DFT results

| formula | space group | system | functional | calculated bandgap energy [eV] |
|---|---|---|---|---|
| SrIn2I4 | C2/m | -0.8% biaxial strain in the (010) plane | r²SCAN | 2.46 |